Calculated properties

formula, space group, theory, result
Pd2MgCa, "P4/mmm, tetragonal", r2SCAN meta-GGA, 4d-projected electron count per Pd site in the occupied bands 9.7; occupied Pd 4d band centre relative to E_F -2.99 eV
C20H6F12O12S4, "P-1, triclinic", r2SCAN+rVV10, 2p-projected electron count per C site in the occupied bands 2.4; DOS-weighted average of E − E_VBM over occupied C 2p states -5.71 eV; 1s-projected electron count per H site in the occupied bands 0.7; DOS-weighted average of E − E_VBM over occupied H 1s states -5.83 eV; 2p-projected electron count per O site in the occupied bands 4.5; DOS-weighted average of E − E_VBM over occupied O 2p states -4.89 eV